When the (010) surface of ordered GeS0.5Te0.5 (space group Cm) (film thickness 9.9 Å) is calculated with HSE06@PBE, the E_vac − E_VBM is 4.91 eV.